First-principles data

We ran r2SCAN on an isolated Si solute atom in MAX-phase Zr2GaC and found that its heat of solution of Si on C's site is 1.10 eV, its heat of solution of Si on C's site at saturation is 2.58 eV and its change of volume by one atom of Si on C's site is 13.7 Å³.

We ran PBEsol on an isolated Si solute atom in rock-salt tantalum monocarbide and found that its heat of solution of Si on C's site is 3.52 eV, its heat of solution of Si on C's site at saturation is 3.85 eV and its change of volume by one atom of Si on C's site is 10.8 Å³.

We ran r2SCAN on an isolated Si solute atom in hexagonal Hf3Al3C5 (space group P6_3/mmc, no. 194) and found that its heat of solution of Si on C's site is 1.98 eV, its heat of solution of Si on C's site at saturation is 2.05 eV and its change of volume by one atom of Si on C's site is 13.7 Å³.

When a dilute Si solute in hexagonal WC (space group P-6m2) is calculated with r2SCAN, the heat of solution of Si on C's site is 3.12 eV, the heat of solution of Si on C's site at saturation is 3.59 eV and the change of volume by one atom of Si on C's site is 9.8 Å³.

We ran LDA on an isolated Si solute atom in tetragonal ZrTa3C4 (space group I4/mmm, no. 139) and found that its heat of solution of Si on C's site is 3.07 eV, its heat of solution of Si on C's site at saturation is 3.39 eV and its change of volume by one atom of Si on C's site is 10.6 Å³.

We ran r2SCAN on an isolated Si solute atom in Ti5Al2C3 MAX phase and found that its heat of solution of Si on C's site is 1.78 eV, its heat of solution of Si on C's site at saturation is 3.28 eV and its change of volume by one atom of Si on C's site is 12.0 Å³.

We ran PBEsol on an isolated Si solute atom in Ti2GaC MAX phase (space group P6_3/mmc, no. 194) and found that its heat of solution of Si on C's site is 1.58 eV, its heat of solution of Si on C's site at saturation is 3.10 eV and its change of volume by one atom of Si on C's site is 11.6 Å³.